Calculated properties

CCSD(T)//ωB97X-D3(BJ) predicts that the vapor-phase protolysis WOCl4 + HN(CH3)2 -> WO(N(CH3)2)Cl3 + HCl (remark: the same calculation in ωB97M-V missed its lab check on transition metals' reaction enthalpies) has a reaction enthalpy at 298 K of -43.9 kJ/mol.